## amorphous SiO2 surface with a coverage of 4.1 OH/nm², etch step (*O)SiF3 + H2(g) → *OH + SiHF3(g) (H2 breaking the last Si-O back bond; once the site has reacted with 2 HF), scission of the 1.60 Å bond at the Si with starting bonds Si-F 1.56, 1.57, 1.57 Å and Si-O 1.60 Å, in-plane cell area 1.45 nm²
r2SCAN+rVV10 results
remark: not checked against measurements; a better way to the gas may need less; one patch of a glass that a learned potential made; one site of one small amorphous model; the surface is metastable, as it has a lower form
desorption energy of the gaseous product: 0.46 eV